First-principles data

## SnGe2Br6 (space group C2/m, No. 12)
r2SCAN+rVV10 results
mean distance from the Sn site to its 6 nearest neighbours: 2.975 Å

## dolomite-type BaB2SnO6
DFT-r2SCAN results
remark: doubtful
mean distance from the Sn site to its 6 nearest neighbours: 2.051 Å

## Sn2TiS5Se (space group Cm, No. 8)
r2SCAN+rVV10 results
mean distance from the Sn site to its 6 nearest neighbours: 2.573 Å

## In2SnCl2Br2 (space group C2/m, No. 12)
rVV10 results
mean distance from the Sn site to its 6 nearest neighbours: 2.908 Å

## HfSn3O8 (space group P2/m, No. 10)
DFT-r2SCAN results
mean distance from the Sn site to its 6 nearest neighbours: 2.067 Å

## Rb2SnCl2Br4 (space group C2/m, No. 12)
DFT-r2SCAN results
mean distance from the Sn site to its 6 nearest neighbours: 2.566 Å